{"compound": "zirconium nitride", "space_group": "Fm-3m, no. 225", "system": "randomly distributed substitutional O on N sites, c = 12.0/100 per lattice site, or 24% relative to N sites only, static ions, directional average", "method": "r2SCAN + Kubo-Greenwood on PBEsol geometries", "remark": "not checked against measurements", "residual resistivity [μΩ cm]": 23.6, "residual resistivity per defect concentration [μΩ cm per % of sites]": 2.0}